## magnesium beryllium zinc oxide MgBeZn2O4 in P3m1
MS1 results
average electron effective mass: 0.33 m0

## potassium gallium fluoride K2GaF5 in P4/mmm
GGA-PBEsol results
average electron effective mass: 0.60 m0

## O3 S3 Sb1 Sc1 Zn2 in P1
LDA results
average electron effective mass: 1.25 m0

## Hf3S4Se2 in P31m
rVV10 results
average electron effective mass: 0.59 m0

## O1 S1 Zn2 in I-42d
r2SCAN+D3(BJ) results
average electron effective mass: 0.19 m0

## calcium gallium aluminum sulfide CaGaAlS4 in Cmcm
mTASK results
average electron effective mass: 0.51 m0

## Bi2 O1 Se2 in Cmc21
r²SCAN results
average electron effective mass: 0.32 m0

## potassium gold phosphide K3Au3P2 in R-3m
r²SCAN results
remark: doubtful
average electron effective mass: 0.35 m0

## Ca2Mg4SSe5 in P-1
LDA results
remark: doubtful
average electron effective mass: 0.36 m0

## KNa2H2F in Amm2
GGA-PBEsol results
average electron effective mass: 0.71 m0

## Br1 Na1 O2 Sr2 in R-3m
GGA-PBEsol results
average electron effective mass: 0.52 m0

## magnesium copper indium telluride MgCuInTe3 in Cm
r²SCAN results
average electron effective mass: 0.12 m0